Calculated properties

We ran HSE06 hybrid DFT on an O vacancy with added H near the interface of orthorhombic HfO2(100) on amorphous SiO2 (d = 0.3 Å from interface 1, in the o-HfO2 region) (remark: one site in one model; the passivant doesn't stay bonded at the defect; its depth differs with its charge; this method missed its lab check) and found that its E(+3/+1) − Ev, orthorhombic HfO2 is 3.42 eV.